Computed values

the aqueous cleavage of the Si-N bond of Si(OSi(OH)3)(OH)2-NHSiH3 (a cluster model of nitride with silica on it) by two HF (3 further explicit waters, etchant at 1 mol/L, its parts already together, associative path) was studied in ωB97M-V/C-PCM//B3LYP-D4 (remark: this method missed its lab check; ωB97M-V's Si-N barriers are far below those from measured etch rates), where its activation free energy at 25 °C (largest rise from the reactants or any earlier minimum) equals 29.2 kJ/mol and its log10 of the Eyring rate constant per bond (s⁻¹) at 25 °C and 1 M preassociated etchant equals 7.7.

Zr_Al-Y_Al in corundum (Al₂O₃) (charge 0, spin 1/2, about C3 symmetry, nucleus: O with 4 Al at 1.86 to 1.99 Å, 3.39 Å from the atom with the most spin, mean of 3 alike) was studied in PBEsol on HSE06 geometries, where its isotropic ¹⁷O HFCC equals -3.60 MHz, its ¹⁷O anisotropic HFCC A_aniso (A∥ = A_iso + 2A_aniso) equals -0.49 MHz, its ¹⁷O quadrupole coupling constant equals 2.07 MHz and its Voronoi spin population of the atom equals 0.009 electrons.

Within a mean-field microkinetic model on optB88-vdW//rev-vdW-DF2 (worse than guessing on published processes), Mo deposition on Mo(110) by thermal ALD (first pulse Mo((CH₃)₃CN)2(N(CH₃)₂)2, second pulse N₂H₄) (doses: 10 Pa for 2 s then 100 Pa for 10 s, with 5 s purges) (remark: this model missed its lab check; the model has no sink for the precursor's carbon, so any that stays limits growth; saturation is unsure, as dense layers rebuild the surface; no growth of Mo, with solid MoN favoured; that may be false, as this functional puts deposition too far uphill) is found to have a net growth per cycle (GPC) of Mo at 300 °C of 0.00 atoms/nm².

Within r2SCAN+rVV10, the reaction O-AlH2(NEtMe2)* + NH3 → O-AlH(NH2)(NEtMe2)* + H2 (co-reactant's ligand exchange; following O-H* + AlH3(NEtMe2) → O-AlH2(NEtMe2)* + H2; the grafted Al is bonded to one O of the surface) on α-cristobalite SiO₂(101) with a single-silanol surface concentration of 4.9 × 10¹⁴ cm⁻² (1.63 nm² cell) (remark: not checked against measurements) is found to have a binding energy of the reactant to the surface (negative if bound) of -0.77 eV, a reaction energy with reactants and products at infinite separation of -0.92 eV, a reaction energy ΔE at the best site sampled, with reactants and products at infinite separation of -0.98 eV, a ΔE (separated reactants → adsorbed products, before desorption) of -0.99 eV and a ΔE_des (gaseous product) of 0.07 eV.

A surface N atom (bonded to H and 3 Ti, and to Ga of the adsorbate; 0.2 Å above the adsorbate-free surface's top heavy atom) beside the adsorbed product of the step N-H* + GaMe3 → N-GaMe2* + CH4 on NH/TiN(111) (1 ML, bulk-continuation N sites) (coverage 1.08 per nm²) was studied in r2SCAN+rVV10 (remark: an idealized termination; the product may have lower forms), where its interatomic distance between bonded N and H atoms equals 1.02 Å, its shortest N–Ti bond length equals 2.09 Å, its max. N-Ti bond distance equals 2.25 Å and its substrate–adsorbate bond distance d(N–Ga) equals 2.19 Å.

Within HSE06 on r2SCAN geometries, a Ga atom (bonded to 4 O at 1.77 to 1.89 Å) in a-In-Ga-O (cation ratio In:Ga = 1:2) (defect-free, quenched sample 5) (remark: such values missed their lab check; a learned potential made the glass; the sign means little, as η is near 1) is found to have a ⁷¹Ga C_Q of -22.8 MHz.

Within DFT-LDA, an AbA-BcB-stacked parallel H-WTe₂ bilayer (sites lettered from the bottom, anions in capitals) (remark: not checked against measurements) is found to have a VBM energy with the top-side vacuum level set to zero of -4.967 eV and a vacuum-aligned CBM (top-side vacuum reference) of -3.892 eV.

Sb hopping between interstitial positions in monoclinic ZrO₂ (path: the lowest for long-range travel within one plane, charge -1) was studied in r²SCAN (remark: a rival form or path lies close; it may have changed its form; not checked against measurements), where its migration barrier at a hydrostatic volumetric strain of -1.5% equals 1.649 eV, its migration barrier E_m (ε_biaxial = -2%, (001) plane) equals 2.297 eV and its migration barrier E_m (ε_biaxial = +2%, (001) plane) equals 1.710 eV.

Within HSE06+D3(BJ)//r2SCAN+rVV10, a lone Mn ad-atom directly on MgO(100), with no layer in between (remark: the same calculation in r2SCAN+rVV10 missed its lab check on metal adatoms) is found to have an adsorption energy relative to the free atom (negative = bound) of -0.883 eV.

Zn_Si-Bi_Si in Si (charge 0, spin 1/2, about Cs symmetry, nucleus: Si with 3 Si at 2.33 to 2.34 Å and 1 Zn at 2.44 Å, with the most spin) was studied in r2SCAN on HSE06 geometries (remark: probably depends on the cell's size), where its Voronoi spin population of the atom equals 0.188 electrons.

a Si vacancy near the interface of pseudomorphic Si on Si0.75Ge0.25(001) (2.0 Å into the Si from interface 1, at a site bonded to 4 Si) was studied in HSE (remark: one site in one model), where its integrated spin density in charge state +1 equals 1 μ_B, its smallest Si-Si interatomic distance across the vacant site (charge state +1) equals 3.01 Å and its peak single-atom spin from Hirshfeld population analysis, on Si, in the +1 charge state equals 0.45 μ_B.

Within r2SCAN+rVV10, polar orthorhombic (Pca21) Hf0.5Zr0.5O2 with uncompensated vacancies on 3.12% of the O sites ((111) film at 0% biaxial strain, one quasi-random Hf16Zr16O62 cell, lowest unconstrained path found for polarization reversal in 32 formula units) (remark: not checked against measurements; a path that begins at a vacancy wasn't tried) is found to have an energy barrier to polarisation reversal, ΔE_b of 53.8 meV per formula unit.

Within r2SCAN+rVV10, the Rh_Ge defect in cristobalite-like GeSe₂ [I4̄2d, #122] is found to have a Bader charge of the Rh atom in charge state +1 of 0.30 e, a Bader charge of the Rh atom in charge state 0 of 0.31 e and a Bader charge of the Rh atom in charge state -3 of 0.29 e.

An O atom (bonded to 2 In and 2 Zn; 3.71 Å from the defect) at an O vacancy holding one H (charge +1; as H on metal; the missing O was bonded to 2 In and 2 Zn; nearest metals Zn at 2.0 Å, In at 2.2 Å, Zn at 2.3 Å, In at 2.4 Å and In at 2.8 Å) in a-In-Zn-O (cation ratio In:Zn = 1:5) was studied in r²SCAN (remark: not checked against measurements; a learned potential made the glass; without the cell's charged background, about 0.2 eV higher per unit of positive charge; with the core hole its sign may differ), where its initial-state O 1s core-level binding energy shift relative to the O average in the defect-free film equals -0.19 eV and its O 1s binding energy shift without final-state effects, relative to the same atom in the absence of the defect equals 0.15 eV.

Li on Ga's site next to N on O's site in beta-Ga2O3 [C2/m] (charge +3, at a 4-fold site of Ga and a 3-fold site of O, C1 symmetry, local vibrational mode: the 2nd highest of 3, mainly a stretch of O-N) was studied in r²SCAN, where its proportion of the vibrational mode's kinetic energy localised on the nitrogen of the defect equals 0.62 and its fraction of the mode's kinetic energy on one O atom 1.26 Å from the defect N atom equals 0.37.

Within DD-r2SCAN, the Si_B defect in h-BN [P6₃/mmc, #194] (net spin 0 μB at charge +1 and 1 μB at charge 0) (remark: one vibration describes it poorly; such values missed their lab check) is found to have a Huang–Rhys factor in charge state +1, starting from the geometry of charge state 0 of 43, an effective phonon energy at charge +1, +1/0 configuration coordinate of 43 meV, an effective phonon energy at charge 0, +1/0 configuration coordinate of 26 meV and a free-to-bound emission linewidth at 0 K (hole capture in charge state 0) of 0.45 eV.

Within G₀W₀@r2SCAN + r2SCAN relaxation energies, Ce on Zn's site in MgZnO2 [Pmc21] (an ordered alloy) (remark: less sure for a partly filled d or f shell; an unsure finite-size correction; the host's gap may be too narrow; a doubtful quasiparticle; not converged with the cell's size; not checked against measurements) is found to have a (+2/+1) double donor level above the valence band of 2.07 eV.

Zn_Ga-W_In in ZnGaInO₄ [P2/m, #10] (Ga and Zn ordered in rows, charge 0, spin 1, on the In site with 6 O at a mean 2.19 Å, about Cs symmetry, nucleus: W with 6 O at 2.02 to 2.14 Å, part of the defect and with the most spin) was studied in DD-PBE0 on HSE06 geometries (remark: transition-metal guests' couplings missed their lab check; sensitive to the k-mesh; much of the isotropic part may be the PAW potential's error; the PAW potential made test molecules' isotropic parts too large; rough, as it's sensitive to the k-mesh; the orbital term is left out, and may be large; the isotropic part lacks core polarization), where its ¹⁸³W Fermi contact coupling a_iso equals -119 MHz.

Within LC-ωPBE-D3(BJ)/SMD//B3LYP-D4, the aqueous cleavage of the Sc-O bond of ScF2(H2O)-OSc(OH)2(H2O) (a cluster model of Sc2O3) by H3PO4 (3 further explicit waters, etchant at 1 mol/L, an alternative to the lowest path found, a path on which the metal first binds the new group) (remark: this method missed its lab check; the metal has fewer neighbors than in many solids, so may react far more easily than its film; the metal may hold too few waters; ωB97M-V's barriers on metals are below measured ones; forms with a further bridge, which can be much lower, were left out) is found to have an activation free energy at 25 °C (largest rise from the reactants or any earlier minimum) of 46.4 kJ/mol.

A Si atom (bonded to 1 H at 1.72 Å and 4 Si at 2.33 to 2.53 Å; bonded to the added H; 7.4 Å into the Si from the Si/SiO2 interface at the channel's upper face) at interstitial H (charge -1; 7.4 Å into the Si from the Si/SiO2 interface at the channel's lower face) in a stack of ZrO2/SiO2 on Si(001) was studied in r2SCAN ΔSCF on HSE06 geometries (remark: atoms' shifts narrowly missed their lab check; one small model of the interface; the frozen core made Si's shifts 12% too large in test molecules), where its Si 2p binding energy shift with respect to the average in the interior of defect-free silicon equals -0.43 eV.

Within r2SCAN+rVV10//rev-vdW-DF2, the reaction Mo(CO)₂* → Mo(CO)* + CO* on Mo/Si-terminated tetragonal MoSi₂(110) (remark: the same calculation in rev-vdW-DF2 missed its lab check) is found to have a forward activation barrier from the adsorbed reactant of 0.77 eV.

Within ωB97M-V/SMD//B3LYP-D4, the second transition structure along the aqueous pathway for H₃O⁺-assisted Y–O scission by HF in Y₂O₃ modeled as an Y(OH)₂(H₂O)-OY(OH)₂(H₂O) cluster (3 further explicit waters, etchant at 1 mol/L, its parts already together, a path on which the metal first binds the new group; at this point: Y-O breaks) is found to have an Y-O Wiberg bond order (bond to the leaving group) of 0.08, an intrinsic atomic orbital partial charge on the central yttrium atom of 1.50 e and an IAO partial charge of the leaving oxygen atom of -0.86 e.

Within LAK on r2SCAN geometries, an O atom (bonded to 1 In, 1 Ga and 1 Zn; 2.65 Å from the defect) at an O vacancy (charge 0; the missing O was bonded to 2 In, 1 Ga and 1 Zn; nearest metals Zn at 1.7 Å, Ga at 2.0 Å, In at 2.4 Å, In at 2.6 Å and Ga at 3.2 Å) in amorphous In-Ga-Zn-O (In:Ga:Zn = 4:1:1) (remark: such values missed their lab check; a learned potential made the glass) is found to have a C_Q(¹⁷O) of 5.22 MHz.

(100) cleavage through a layer of substitutional Hf on Cu sites in Cu [Fm3̄m, #225] (3.92 Hf per nm² or 1 per 4 primitive cells of the plane, neutral cell, cut between atomic planes 1.79 Å apart) was studied in r2SCAN+rVV10 on r2SCAN geometries (remark: not checked against measurements), where its change in unrelaxed cleavage energy per Hf atom with respect to the pristine crystal equals 0.27 eV, its peak cohesive stress in unrelaxed cleavage, approximated by the stress at r2SCAN's peak-stress opening equals 25.5 GPa and its relative change in maximum cleavage stress with respect to the pristine crystal, estimated at the separation where the r²SCAN traction peaks equals 1.1 %.